Simulation summary

Calculations on the reaction Ni(CO)4* → Ni(CO)3* + CO* on Si-terminated NiSi2(111) precovered with 7.8 Cl per nm² (1.15 nm² cell) with r2SCAN+rVV10//rev-vdW-DF2 (remark: the same calculation in rev-vdW-DF2 missed its lab check on clean surfaces' barriers; no saddle was found on the path) yield an energy of the proposed path's top above the adsorbed reactant of 1.48 eV, an energy of the proposed path's top relative to the gas-phase reactant of 1.13 eV and an energy of the proposed path's top less that on the clean surface, both relative to the gas of 1.14 eV.
Calculations on an O vacancy (charge 0; 5.2 Å into the amorphous Al2O3 from the interface; nearest its centre are Al at 1.9 Å, Al at 2.1 Å and Al at 2.1 Å) in a stack of amorphous Al2O3 on amorphous SiO2 with PBEsol on HSE06 geometries (remark: atoms' shifts narrowly missed their lab check; one small model of the interface) yield an initial-state Al 2p binding-energy shift caused by the defect (one atom 3.0 Å from the defect's centre) of -0.07 eV, an initial-state O 1s binding-energy shift caused by the defect (one atom 3.1 Å from the defect's centre) of -0.22 eV, an initial-state O 1s binding-energy shift caused by the defect (one atom 3.2 Å from the defect's centre) of 0.10 eV, an initial-state Al 2p binding-energy shift caused by the defect (one atom 3.3 Å from the defect's centre) of 0.09 eV and an initial-state O 1s binding-energy shift caused by the defect (one atom 3.3 Å from the defect's centre) of -0.02 eV.
With ωB97M-V//r2SCAN+rVV10, we obtain for the ligand transfer F* + AlCl(CH3)2 → Cl* + AlF(CH3)2, which hands Cl to a top Al atom (originally bonded to 5 F; already with 1 Cl in place of as many F) on alpha-AlF3 (01-12), 5-fold coordinated site (surface area of 1.92 nm² per cell) (remark: not checked against measurements; other bonds change too) an adsorption energy before reaction (negative if bound) of -1.85 eV.
Calculations on a magnesium dopant on a boron site (MgB) in BN [F-43m] (charge +1, spin 1, about C3v symmetry, nucleus: B with 4 N at 1.53 to 1.57 Å, 1.53 Å from the atom with the most spin, mean of 6 alike) with DFT-HSE06 (remark: probably depends on the cell's size; in a test radical the isotropic part was over 25% off the all-electron value) yield an isotropic ¹¹B hyperfine coupling a of -7.11 MHz and an axial ¹¹B hyperfine coupling b (A∥ = a + 2b) of 0.75 MHz.
With r2SCAN on HSE06 geometries, we obtain for the tungsten–fluorine complex (WHf–FO) in ordered Hf0.5Zr0.5O2 [Pc] (polar orthorhombic phase, Hf and Zr in alternate (001) planes, charge -1, spin 1, on the O site with 2 Hf and 1 Zr at a mean 2.11 Å, about C1 symmetry, nucleus: Zr with 7 O at 2.04 to 2.28 Å, 3.39 Å from the atom with the most spin) (remark: not checked against measurements) a quadrupole coupling eQVzz/h of ⁹¹Zr of 17.3 MHz.
Calculations on O substituting for S at the S core of a 30° Shockley partial in ZnS [F-43m] (Burgers vector 1/6⟨112⟩, line along ⟨110⟩, glide plane (111), core structure: glide set, unreconstructed, one defect per 15.2 Å of line) with HSE06 on r2SCAN geometries (remark: the same calculation in r2SCAN missed its lab check in Si) yield a binding energy to the dislocation (positive if they attract, charge 0) of 0.71 eV.
Calculations on gaseous CoFCl(tmeda) (name: chlorofluoro(tetramethylethylenediamine)cobalt) with ωB97X-D3(BJ) yield a zero-point energy of 6.300 eV.
Calculations on a tungsten dopant on a germanium site (WGe) in rutile GeO2 (charge +1, spin 1/2, about D2h symmetry) with DD-PBE0 on HSE06 geometries yield a net spin on all the Ge atoms of 0.07 electrons, a net spin on all the O atoms of 0.18 electrons and a net spin on all the W atoms of 0.75 electrons.
With DFT-HSE06, we obtain for a missing calcium atom (VCa) in CaF2 [Fm-3m] (μ_tot(q = +1) = 1 μB, μ_tot(q = 0) = 0 μB) (remark: one vibration describes it poorly; from an extrapolated curve; such values missed their lab check) a Huang Rhys factor (charge +1, from the geometry of charge 0) of 37.
Calculations on a Zn atom (bonded to 5 O; 3.89 Å from the defect) at an O vacancy holding two H (charge +2; as one H on metal and a hydroxyl; the missing O was bonded to 4 In; nearest metals In at 1.9 Å, In at 2.0 Å, In at 2.4 Å, In at 2.6 Å and In at 3.3 Å) in amorphous ternary oxide containing indium and zinc in a mole ratio of 2 to 1 with LAK on r2SCAN geometries (remark: such values missed their lab check; a learned potential made the glass; includes a lasting rearrangement of the glass) yield a quadrupole coupling C_Q of ⁶⁷Zn of 23.5 MHz.
With harmonic transition-state theory on r2SCAN+rVV10//rev-vdW-DF2, we obtain for cleavage of SiH2Cl2* into SiH2Cl* and Cl* on NiSi(111) with Ni/Si termination and 1.9 preadsorbed Cp per nm² (in-plane cell area 1.54 nm²) (remark: the same calculation in rev-vdW-DF2 missed its lab check on clean surfaces' barriers; getting through the layer probably has a higher barrier; only an estimate, as no saddle converged) a log10 of the backward rate constant in s⁻¹ (300 °C, per site at unit coverages) of -2.0 and a log10 of the reaction probability per collision from the gas (300 °C, if the layer doesn't block it) of -0.2.
With r2SCAN+rVV10 on rev-vdW-DF2 geometries, we obtain for an ordered monolayer of the carboxylic acid C12H24O3 (R-COOH → RCOO* + ½ H2, R = 11-hydroxyundecyl) on clean Ir(111) single-crystal surface (3.93 molecules/nm², 1 per cell) (remark: this kind of calculation missed its lab check; such changes were mostly too negative) a change in work function on coating of -3.13 eV.